First-principles data

According to B3LYP-D4/C-PCM, the intermediate in the aqueous cleavage of the Si-O bond of Si(OH)F2-OH by HO2⁻ (keeping its O-O bond) (3 further explicit waters, etchant at 1 mol/L, associative path; at this point: adduct) has a Si–O(leaving group) distance of 1.672 Å. According to CCSD(T)//ωB97X-D3(BJ), the formation of Ru(SiCl2F)F4 from RuF5 and SiCl2 via gas-phase insertion (remark: the same calculation in ωB97M-V missed its lab check on transition metals' reaction enthalpies; a species has a lower, rearranged form) has a ΔHr(T = 298 K) of -442.9 kJ/mol. At the LAK on r2SCAN geometries level, Zn2SnO4 (P4122) with Ce on 12.5% of the Sn sites (1.5×10²¹ cm⁻³) (periodic array of neutral dopants, at the undoped r2SCAN lattice, no spin-orbit coupling) (remark: not checked against measurements) shows a theoretical mean energy of the Ce f level in the gap (above the valence band edge) of 2.29 eV, a theoretical bottom of the Ce f level in the gap (above the valence band edge) of 2.29 eV, a theoretical top of the Ce f level in the gap (above the valence band edge) of 2.29 eV, a filling of the Ce f level in the gap of 0.0 % and a share on Ce of the Ce f level in the gap of 99 %. At the HSE06 on r2SCAN+rVV10 geometries level, a free-standing Hf0.5Zr0.5O2 slab (parent phase: tetragonal P42/nmc, orientation: (001), cation layers: 2) (indexed using lattice parameters 3.6, 3.6 and 5.2 Å, alternating planes of hafnium and zirconium, uptake of 2 H2O per 26 Å² cell on each face) (remark: the same calculation in r2SCAN+rVV10 missed its lab check; it may have no barrier to the lower form; only metastable) shows a surface energy per unit area (mean of both faces, relative to the crystal and free H2O at 0 K) of 0.13 J/m². According to ωB97M-V//ωB97X-D3(BJ), gaseous NiF(iPr-amd) (name: (N,N'-diisopropylacetamidinato)fluoronickel) has a proportion of N 2p character in the vertically ionised molecular orbital of 66 %, a proportion of Ni 3d character in the vertically ionised molecular orbital of 20 %, a proportion of C 2p character in the vertically ionised molecular orbital of 6 % and a hole-orbital RMS radius (vertical ionisation) of 1.8 Å. At the r2SCAN meta-GGA level, an interstitial oxygen atom paired with a substitutional sulfur atom on the ruthenium site in hexagonal Ru [P63/mmc] (96-atom host supercell) shows a d(O–S) in the lowest-energy structure found of 2.07 Å. According to PBEsol + non-self-consistent spin-orbit coupling on rescaled r2SCAN geometries, an unsupported (110) film with a thickness of 1.12 nm, made of cubic W [Im-3m] (thickness: 5 atomic layers, top-side adsorbate: ordered N at 7 atoms/nm², temperature: 300 K, transport direction: [001]) (remark: not checked against measurements) has a ballistic-limit G/W (chemical potential shift Δμ = -0.2 eV) of 11.8 G₀/nm, a ballistic-limit G/W (chemical potential shift Δμ = -0.1 eV) of 11.6 G₀/nm, a ballistic-limit G/W (chemical potential shift Δμ = +0.1 eV) of 10.9 G₀/nm and a ballistic-limit G/W (chemical potential shift Δμ = +0.2 eV) of 10.5 G₀/nm. At the r2SCAN ΔSCF level, Si on N's site next to Si on N's site in β-Si3N4 [P63/m] (charge -2, on the N site with 3 Si at 1.73 to 1.74 Å, atom: N with 3 Si at 1.71 to 1.77 Å, 2.9 Å from the defect) (remark: such values missed their lab check) shows a N 1s core-level shift relative to the same site in the perfect crystal of -1.88 eV, a ΔEB(N 1s) relative to the perfect-crystal N site average of -1.77 eV, an initial-state component of the nitrogen 1s XPS chemical shift, referenced to the same crystallographic site in the defect-free host of -1.59 eV and a final-state contribution to the N 1s core-level shift relative to the same site in the perfect crystal of -0.29 eV. According to r2SCAN ΔSCF, an O atom (neighbours In at 2.08 Å (which has 5 O), In at 2.12 Å (5 O), In at 2.21 Å (6 O), Zn at 2.25 Å (5 O); 3.72 Å from the defect) at an O vacancy holding two H (charge 0; as two H on metals; the missing O was bonded to 3 In; nearest metals In at 1.8 Å, In at 2.3 Å, In at 2.4 Å, In at 3.1 Å and In at 3.3 Å) in a-InZnO (In:Zn = 5:1) (remark: not checked against measurements; a learned potential made the glass) has a core-electron binding energy shift ΔCEBE of O 1s from the O mean in the defect-free film of -0.30 eV. At the LAK on r2SCAN geometries level, an O atom (bonded to 3 Ga; 3.57 Å from the defect) at interstitial H (charge -1; as H on metal; nearest metals Ga at 1.7 Å, Ga at 1.8 Å, Ga at 2.6 Å, Ga at 2.9 Å and Ga at 3.2 Å) in amorphous Ga2O3 (remark: such values missed their lab check; a learned potential made the glass; usually not the lowest form at this charge) shows a nuclear quadrupole coupling constant C_Q of ¹⁷O of 4.45 MHz. At the r2SCAN+rVV10//rev-vdW-DF2 level, the reaction Co(CH3CH(CH3)NCHCNCH(CH3)CH3)* → Co* + CH3CH(CH3)NCHCNCH(CH3)CH3* on Co/Si-terminated CoSi(100) precovered with 12.8 Si per nm² (1.56 nm² of surface per periodic cell) (remark: the same calculation in rev-vdW-DF2 missed its lab check on clean surfaces' barriers; the surface itself rearranges; the path may rise further; only an estimate, as no saddle converged; the slab's lower magnetic state isn't used) shows an ETS − EIS, with the adsorbed reactant as initial state of 1.12 eV. According to transition-state theory on RPBE, a single Ni adatom on Ni(111) under 3% of biaxial tension (remark: not checked against measurements) has a single-path hopping rate in the most favorable direction at 25 °C of 5.9e+10 s⁻¹.